Compound; Space group; Case; Functional; Result
rhombohedral Ti2Be17(12-32) slab; R-3m, #166; -; r2SCAN; surface energy 2.75 J/m²
rhombohedral Ti7B10N2; R-3m, #166; -; r2SCAN; average volume per atom 8.7 A^3/atom
monoclinic BaRuO4; P2_1/c, #14; -; r2SCAN; "density 4.85 g cm⁻³; E_hull (compound itself excluded from the hull) 2 meV atom⁻¹; E_coh per atom 5.09 eV per atom"
orthorhombic Re9Ir; Amm2, #38; -; r2SCAN; "modulus of rigidity 198 GPa; Young's modulus E 508 GPa"
Fe3N; C2221; -; r2SCAN+DMFT at 600 K with no U on the anions and a fixed double counting; "visible light transmittance of a 10 nm metal film (DMFT) 20 %; E_g from paramagnetic DMFT optics 0.0 eV; DMFT optical spectral weight below 0.5 eV relative to band theory 75 %; DMFT-calculated linear absorption coefficient for 5000 nm light 32.2 per μm; DMFT-calculated reflectivity R at λ = 5000 nm 86 %; DMFT solar absorptance of a flat surface 36 %"
TaIr2B2; Cc; -; r2SCAN; "modulus of rigidity 116 GPa; Young's modulus E 311 GPa"
triclinic TlHg3Cd3SnAs3Se12; P1, #1; -; r2SCAN+rVV10; ΔH_f -0.36 eV per atom
monoclinic Ac4AsS3; C2/m, #12; -; r2SCAN; "density 7.56 g cm⁻³; E_hull (compound itself excluded from the hull) -1 meV atom⁻¹; E_coh per atom 5.42 eV per atom; DOS at E_F 0.42 per eV per atom"
rhombohedral Zn2NiSeO6; R3, #146; temperature: 300; Boltzmann equation in PET-OMat, on a structure that the potential relaxed and DFT didn't; "mean LTC at 300 K (phonon Boltzmann equation, machine-learned force field) 3.51 W/(m K); lattice contribution to the thermal conductivity at 300 K, maximum over all directions (Boltzmann transport, machine-learnt potential) 3.93 W/(m K); lowest directional lattice thermal conductivity at 300 K from the Boltzmann transport equation with a machine-learning interatomic potential 2.66 W/(m K); anisotropy factor κ_lat(max)/κ_lat(min) at T = 300 K from the BTE with MLIP force constants 1.48; isotropic average of κ_l at 300 K in the absence of isotopic disorder (MLFF-based Boltzmann transport calculation) 3.55 W/(m K); avg. phonon linewidth/frequency (300 K, BTE, ML potential) 3.27 %"
tetragonal AgCuAl2Te4; I-4, #82; -; r2SCAN+rVV10; "orientation-averaged dn/dp -0.49 10⁻³ per GPa; max. stress optical coefficient (SOC) 53.3 per TPa; maximum acousto-optic figure of merit M_2 for longitudinal waves 20.60 10⁻¹⁵ s³/kg; maximum Brillouin figure of merit n⁷p²/(ρv) 227.3 10⁻⁹ m² s/kg"
KNaZn2As2; P-3m1; -; r2SCAN+rVV10; bulk modulus K 39 GPa
monoclinic Bi4Sc2In6Ga4O21; Cm, #8; -; r2SCAN; "optical transmission window width above the lowest-energy plasmon 0.20 eV; photon-energy span of the hyperbolic band 0.91 eV; CIELAB chroma C*_ab 17; CIE L* 46; red–green coordinate a* -14; CIE b* -9"
monoclinic MgZr2N3; C2/m, #12; -; r2SCAN; bulk modulus K 220 GPa
PbAl2P2Te2S8; P1; -; r2SCAN+rVV10; average volume per atom 28.0 A^3/atom
hexagonal YNbN2; P6_3/mmc, #194; temperature: 300; Boltzmann equation in r2SCAN; "average frequency-normalised phonon linewidth at 300 K (Boltzmann transport, r2SCAN) 0.30 %; Wigner coherence term as a fraction of the total lattice thermal conductivity at 300 K (r2SCAN, Boltzmann transport) 0.11 %"
stannite CuZn2GaS4; -; -; r2SCAN; bulk modulus K 82 GPa